First-principles data

Within r2SCAN, InMg3N in Pm-3m is found to have a volume of 16.6 Å³/atom.

Within r2SCAN, ZrTiB2 in Amm2 is found to have a shear modulus of 150 GPa and a Young's modulus of 356 GPa.

Within r2SCAN+D4, SiTe in Pnma is found to have a density of 4.81 g/cm³ and an energy above competing phases of 349 meV/atom.

Within r2SCAN, W2Zn2Li2O9 in P-3c1 is found to have a net magnetic moment of 0.00 μB/atom.

Within HSE06, Sc2Li4O5 in R3m is found to have a theoretical band gap of 4.54 eV.

Within derived from HSE06, and from the study of self-trapping (r2SCAN, with the carrier's self-interaction removed), with any spin-orbit correction, MgLi2GeO4 in Pc is found to have a theoretical band gap, with any spin-orbit shift, less the depth of the self-trapped hole's level of 3.58 eV.

the (331) Pt7Er surface in Fm-3m was studied in r2SCAN, where its surface energy equals 1.82 J/m2.

Within G0W0@r2SCAN, K3Ta(O2)4 in I-42m is found to have a theoretical excess of the least direct gap over the band gap by G0W0, before the exciton of 0.16 eV.

MgCa2O3 in P-3m1 was studied in r2SCAN, where its theoretical band gap equals 4.59 eV.

Within r2SCAN, Zr3WC4 in Pm-3m is found to have a formation energy of -0.67 eV/atom.

Within r2SCAN+rVV10, W2AgSbO8 in C2/m is found to have a density of 7.59 g/cm³, an energy above competing phases of 69 meV/atom and a cohesive energy of 5.67 eV/atom.

AlAgCa2 in Cmcm was studied in LDA, where its bulk modulus equals 47 GPa.